Computed values

NaPd10Y (P6/mmm), +0.8% [0001] uniaxial strain by DFT-PBEsol -> average lateral strain -0.243 %
ε-Fe, -1.5% [11-20] uniaxial strain by DFT-PBE (remark: doubtful) -> average lateral strain 0.336 %